Calculated properties

monolayer In2S2Se in the α-In2Se3 structure with atomic sequence S–In–S–In–Se from bottom to top, reversed form (fourfold metal above) on the polar form's lattice, polar form being the one with its fourfold metal below / r2SCAN meta-GGA (remark: not checked against measurements) / valence band maximum relative to the vacuum above -5.743 eV / conduction band minimum relative to the vacuum above -3.861 eV
bilayer of GaSe-type Ga2SSe (Se-Ga-Ga-S from the bottom) on ZrS2 in AbC AbbA stacking, sites labeled bottom to top, uppercase for anions and lowercase for cations, strained to the same lattice parameter / DFT-LDA (remark: not checked against measurements) / valence band maximum relative to the vacuum above -6.139 eV / conduction band minimum relative to the vacuum above -5.648 eV
bilayer of MoSiGeN4 (N-Ge-N-Mo-N-Si-N from the bottom) on MoSi2N4 in AbBcBbA CbBaBbC stacking, sites labeled bottom to top, uppercase for anions and lowercase for cations, strained to the same lattice parameter / rev-vdW-DF2 with spin-orbit coupling (remark: not checked against measurements) / valence band maximum relative to the vacuum above (at Γ) -4.944 eV / share of the valence band maximum on layer 1 from the bottom 98 % / share of the valence band maximum on layer 2 from the bottom 2 % / conduction band minimum relative to the vacuum above (at K) -3.946 eV / share of the conduction band minimum on layer 1 from the bottom 0.00 % / share of the conduction band minimum on layer 2 from the bottom 100 %
parallel-stacked MgBr2 (top)/SnSe2 (bottom) bilayer in the AbC AbC configuration, sites labeled bottom to top, uppercase for anions and lowercase for cations, strained to the same lattice parameter / rev-vdW-DF2 (remark: not checked against measurements) / valence band maximum relative to the vacuum above -6.004 eV / conduction band minimum relative to the vacuum above -5.291 eV